Computed values

We ran DFT (PBE) on CrMo2N4Ti (P2/m, monoclinic) and found that its average nearest-neighbor distance at the 6-coordinate Mo site is 2.192 Å.